Q: What does PBE give for monoclinic ordered SrHf$_{0.5}$Ti$_{0.5}$O$_{3}$ in C2/m?
A: The E$_{f}$ is -3.3 eV per atom.

Q: What does r2SCAN give for MgTa2O6 in P42/mnm?
A: The electron band mass is 1.66 m₀.

Q: What does PBEsol give for tetragonal AgCuAl$_{4}$ in P4/mmm (remark: doubtful: it includes the strain energy of another functional's geometry)?
A: The E$_{f}$ is 0.1 eV per atom.

Task: estimate the AM05 result for CoCuAl2 in R3m (remark: doubtful).
Answer: avg. Fermi velocity v$_{F}$ 3.080 10⁵ m/s

Task: estimate the PBE result for CaMn2Se4 in Fd-3m.
Answer: volume per atom 25 A^3/atom

Q: What does LDA give for TiNbI8 in C2?
A: The maximum local spin moment is 0.569 μB.

Task: estimate the PBE+U result for monoclinic Fe$_{2}$NiAs$_{2}$O$_{8}$ in P2$_{1}$/c.
Answer: a 6.166 angstrom, lattice constant b 4.953 angstrom, lattice parameter c 10.83 angstrom and cell angle beta (conventional cell) 91.70 degrees

Task: estimate the HSE06 result for tetragonal rubidium niobate (RbNbO$_{3}$) in P4mm.
Answer: calculated band gap E$_{g}$ 2.9 eV

Q: What does rev-vdW-DF2 give for a free-standing 2D crystal of copper tungsten sulfide (Cu$_{2}$WS$_{4}$)?
A: The calculated band gap E$_{g}$ is 1.7 eV.

Q: What does LDA give for CdCl2-type NiCl2 in R-3m (at 3 GPa) (remark: without LO-TO splitting)?
A: The maximum zone-center phonon frequency (no LO-TO splitting) is 301 cm-1.

Task: estimate the PBE result for monoclinic ordered TiTa$_{0.5}$Nb$_{1.5}$N$_{3}$ in Cm (under biaxial strain of +1.2% in the (100) plane).
Answer: maximum distance from Ta to its first-shell neighbors 2.240 angstrom and strain component in the direction normal to (100) -0.488 %

Task: estimate the SevenNet-0 (machine-learned potential) result for Hf2Nb2CrN5 in R3m.
Answer: modulus of rigidity (Hill average) 47.89 GPa, Hill-averaged Young's modulus 135.0 GPa, elastic constant C$_{11}$ 329.2 GPa, elastic constant C$_{12}$ 244.8 GPa, elastic constant C$_{13}$ 207.1 GPa and elastic constant C$_{33}$ 283.2 GPa